Calculated properties

crystal; system; theory; remark; result
reaction Ru(hfac)2(CO)2* → Ru(hfac)2(CO)* + CO* on Ru(0001) precovered with 13.2 Al per nm²; 1.59 nm² cell, hfac: hexafluoroacetylacetonate; harmonic transition-state theory on r²SCAN+rVV10//rev-vdW-DF2; "the same calculation in rev-vdW-DF2 missed its lab check on clean surfaces' barriers; the surface itself rearranges; an adsorbed state may be short-lived; the search may have missed a lower arrangement of the layer; may be too fast, as any rise to the separated fragments isn't counted"; "log10 of the forward rate constant in s⁻¹ (200 °C) 11.0; log10 of the forward rate constant in s⁻¹ (300 °C) 11.2; log10 of the forward rate constant in s⁻¹ (400 °C) 11.4"
surface reaction CCHCHCHCC_ads → CCCHCHCC_ads + H_ads on single-crystal Ir(100); -; harmonic transition-state theory on rev-vdW-DF2; this method missed its lab check on barriers; "log10 of the forward rate constant in s⁻¹ (200 °C) 8.9; log10 of the forward rate constant in s⁻¹ (300 °C) 9.7; log10 of the forward rate constant in s⁻¹ (400 °C) 10.2; log10 of the backward rate constant in s⁻¹ (300 °C, per site at unit coverages) 5.6"